compound, space group, case, theory, remark, result
InAl2N3, "Immm, #71", -, GGA-PBE, -, density 5.786 g/cm³; mean distance to the nearest neighbour 2.059 Å; lattice constant a 3.018 Å; lattice constant b 4.370 Å; lattice constant c 9.174 Å; mean distance from the Al site to its 6 nearest neighbours 2.121 Å
14H-SiC, P3m1, "+1.6% uniaxial strain along [11-20], other dimensions held", Tersoff (force field), -, "energy relative to the unstrained cell 4.130 meV/atom; uniaxial stress, positive in tension 8.118 GPa"
MgO, Fm-3m, "+1.5% uniaxial strain along [110], other dimensions held", GLLB-SC, -, mean electron mass 0.40 electron masses
NaTaO3, R3c, -, GGA-PBEsol, -, mean electronic relative permittivity 5.162; long-wavelength refractive index (mean over directions) 2.272; birefringence (extraordinary less ordinary index) 0.007
BN (boron nitride), "F-43m, #216", "+2.4% uniaxial deformation along [110], cell otherwise fixed", non-SCC DFTB (tight binding), -, "energy relative to the unstrained cell 7.041 meV/atom; uniaxial stress, positive in tension 14.20 GPa"
AlB3N4, "C2/m, #12", -1% biaxial strain parallel to (001), r²SCAN+rVV10, doubtful: the cell may not be fully relaxed, hole mass (harmonic mean over directions) 1.386 m_e; energy relative to the unstrained cell 3.871 meV/atom
SnBi2PbO6, "R32, #155", -, PBE0@PBE, -, calculated smallest direct gap 2.387 eV
ZnPbSeTe, "Pmm2, #25", -, PBE+D3(BJ), -, lowest optical phonon at the zone centre (negative if imaginary) -74.77 cm⁻¹